- barium vanadium oxide BaV2O6 (space group P21/c), (010) face, 10.6 Å film: optPBE-vdW computed smallest valence-to-conduction band gap at the same k-point 2.069 eV